Simulation summary

1. Si migration along the O-Si⁴⁺-O path at the Si(001)/SiO<sub>2</sub> interface under -3.0% strain (model B, around site 1, Si-O-Si angles 123° and 150°): PET-MAD (a learned potential) defect formation energy relative to the atom in c-Si 4.31 eV, reaction energy ΔE for the diffusion step -0.924 eV
2. P hopping along O-Si⁴⁺-O at a Si(110)/SiO2 interface, model C (around 28: Si-O-Si 142° and 130°) at +2.4% strain: HSE06 (VASP, on relaxed structures) defect formation energy relative to the atom in c-Si 5.61 eV, reaction energy ΔE for the diffusion step -2.59 eV